First-principles data

We ran transition-state theory on r2SCAN-D4//PBE0-D3(BJ) on the gas-phase reaction AuMe3(PMe3) + H2O → AuMe2(OH)(PMe3) + CH4 (remark: not checked against measurements; the barrier from the reactants' complex may be much higher) and found that its log10 of the rate per molecule in s⁻¹ under 100 Pa of the co-reactant (200 °C) is -10.3, its log10 of the rate per molecule in s⁻¹ under 100 Pa of the co-reactant (300 °C) is -8.0 and its log10 of the rate per molecule in s⁻¹ under 100 Pa of the co-reactant (400 °C) is -6.4.

We ran CCSD(T)//ωB97X-D3(BJ) on the gas-phase dissociative electron attachment e⁻ + CF2=C=CF2 → C3F3 + F⁻ (parent molecule: tetrafluoroallene) (remark: not checked against measurements) and found that its thermochemical threshold energy at 0 K is 1.71 eV.

When a hydrogen–hydrogen defect pair (H_i–H_i) in rutile (titanium dioxide) (charge +1, spin 1/2, about C1 symmetry, nucleus: Ti with 6 O at 1.99 to 2.04 Å, with the most spin) is calculated with r2SCAN on HSE06 geometries (remark: this charge is never the stable one), the net spin on the atom (in its Voronoi cell) is 0.489 electrons.

When the gas-phase dissociative ionization e⁻ + GaMe(OH) → GaMe⁺ + OH + 2 e⁻ is calculated with r2SCAN-D4//ωB97X-D3(BJ) (remark: not checked against measurements), the thermochemical threshold energy at 0 K is 10.77 eV.